Simulation summary

We ran hybrid DFT (HSE06) on a vacancy–fluorine defect pair (v_Si–Fᵢ) in 4H-carborundum (4H polytype, charge -2, spin 1/2, on the quasi-cubic site of Si, about Cs symmetry, nucleus: F with 1 C at 1.42 Å, part of the defect, 2.37 Å from the atom with the most spin) (remark: in a test radical the isotropic part was over 25% off the all-electron value) and found that its ¹⁹F hyperfine A-tensor eigenvalue with the smallest absolute value is 63.7 MHz, its ¹⁹F hyperfine A-tensor eigenvalue with the second-largest absolute value is 71.8 MHz, its largest-magnitude principal value of the ¹⁹F hyperfine tensor is 250 MHz and its AFC^core(¹⁹F) is -43.9 MHz.
We ran hybrid DFT (HSE06) on a fluorine–fluorine defect pair (F_O–Fᵢ) in indium gallium zinc oxide (InGaZnO₄) [P2/m] (Ga and Zn ordered in rows, charge +1, spin 1/2, on the O site with 2 Ga and 2 Zn at a mean 1.99 Å, about C1 symmetry, nucleus: F with 1 Ga at 1.91 Å and 2 Zn at 1.95 to 2.07 Å, part of the defect, 2.33 Å from the atom with the most spin) (remark: in a test radical the isotropic part was over 25% off the all-electron value) and found that its ¹⁹F hyperfine A-tensor eigenvalue with the smallest absolute value is -12.6 MHz, its ¹⁹F hyperfine A-tensor eigenvalue with the second-largest absolute value is -13.5 MHz, its largest-magnitude principal value of the ¹⁹F hyperfine tensor is 101 MHz and its AFC^core(¹⁹F) is -24.5 MHz.
We ran hybrid DFT (HSE06) on F on O's site next to interstitial H in HfZrO4 [Pc] (polar orthorhombic phase, Hf and Zr in alternate (001) planes, charge -1, spin 1/2, on the O site with 1 Hf and 2 Zr at a mean 2.11 Å, about C1 symmetry, nucleus: F with 2 Hf at 2.08 to 2.68 Å, 1 H at 2.10 Å, 2 Zr at 2.15 to 2.50 Å and 1 O at 2.38 Å, part of the defect, 2.15 Å from the atom with the most spin) (remark: this charge is never the stable one; in a test radical the isotropic part was over 25% off the all-electron value) and found that its ¹⁹F hyperfine A-tensor eigenvalue with the smallest absolute value is 7.30 MHz, its ¹⁹F hyperfine A-tensor eigenvalue with the second-largest absolute value is 11.2 MHz, its largest-magnitude principal value of the ¹⁹F hyperfine tensor is 76.7 MHz and its AFC^core(¹⁹F) is -10.5 MHz.
When a fluorine–fluorine defect pair (F_O–Fᵢ) in alpha-quartz silicon(IV) oxide (charge -1, spin 1/2, about C1 symmetry, nucleus: F with 1 Si at 1.67 Å, part of the defect, 2.8 Å from the atom with the most spin) is calculated with hybrid DFT (HSE06) (remark: this charge is never the stable one; in a test radical the isotropic part was over 25% off the all-electron value), the ¹⁹F hyperfine A-tensor eigenvalue with the smallest absolute value is 145 MHz, the ¹⁹F hyperfine A-tensor eigenvalue with the second-largest absolute value is 149 MHz, the largest-magnitude principal value of the ¹⁹F hyperfine tensor is 347 MHz and the AFC^core(¹⁹F) is -40.3 MHz.
When a zinc–fluorine defect pair (Zn_Si–Fᵢ) in diamond cubic elemental silicon (charge +1, spin 1, about Cs symmetry, nucleus: F with 1 Si at 1.64 Å and 1 Zn at 2.09 Å, part of the defect, 3.1 Å from the atom with the most spin) is calculated with hybrid DFT (HSE06) (remark: the ground state is unsure; not fully relaxed; sensitive to the k-mesh; in a test radical the isotropic part was over 25% off the all-electron value), the ¹⁹F hyperfine A-tensor eigenvalue with the smallest absolute value is -3.75 MHz, the ¹⁹F hyperfine A-tensor eigenvalue with the second-largest absolute value is -7.42 MHz, the largest-magnitude principal value of the ¹⁹F hyperfine tensor is -16.4 MHz and the AFC^core(¹⁹F) is -7.41 MHz.
We ran hybrid DFT (HSE06) on a fluorine–nitrogen defect pair (F_O–Nᵢ) in monoclinic hafnium dioxide [P2₁/c] (charge +1, spin 1/2, on the O site with 3 Hf at a mean 2.08 Å, about C1 symmetry, nucleus: F with 3 Hf at 2.15 to 2.26 Å and 1 O at 2.45 Å, part of the defect, 2.54 Å from the atom with the most spin) (remark: this charge is never the stable one; in a test radical the isotropic part was over 25% off the all-electron value) and found that its ¹⁹F hyperfine A-tensor eigenvalue with the smallest absolute value is -4.40 MHz, its ¹⁹F hyperfine A-tensor eigenvalue with the second-largest absolute value is -6.34 MHz, its largest-magnitude principal value of the ¹⁹F hyperfine tensor is 13.7 MHz and its AFC^core(¹⁹F) is -1.81 MHz.
When fluorine replacing oxygen in bixbyite yttrium(III) oxide (charge 0, spin 1/2, about C1 symmetry, nucleus: F with 4 Y at 2.33 to 2.60 Å, part of the defect, 2.6 Å from the atom with the most spin) is calculated with hybrid DFT (HSE06) (remark: this charge is never the stable one; in a test radical the isotropic part was over 25% off the all-electron value), the ¹⁹F hyperfine A-tensor eigenvalue with the smallest absolute value is 70.6 MHz, the ¹⁹F hyperfine A-tensor eigenvalue with the second-largest absolute value is 70.9 MHz, the largest-magnitude principal value of the ¹⁹F hyperfine tensor is 86.1 MHz and the AFC^core(¹⁹F) is -1.53 MHz.
When a fluorine–hydrogen defect pair (F_O–Hᵢ) in monoclinic zirconium oxide [P2₁/c] (charge +1, spin 1/2, on the O site with 3 Zr at a mean 2.09 Å, about C1 symmetry, nucleus: F with 3 Zr at 2.21 to 2.29 Å, 1 H at 2.31 Å and 1 O at 2.49 Å, part of the defect, 2.23 Å from the atom with the most spin) is calculated with hybrid DFT (HSE06) (remark: this charge is never the stable one; in a test radical the isotropic part was over 25% off the all-electron value), the ¹⁹F hyperfine A-tensor eigenvalue with the smallest absolute value is -4.97 MHz, the ¹⁹F hyperfine A-tensor eigenvalue with the second-largest absolute value is -6.38 MHz, the largest-magnitude principal value of the ¹⁹F hyperfine tensor is 6.74 MHz and the AFC^core(¹⁹F) is -0.63 MHz.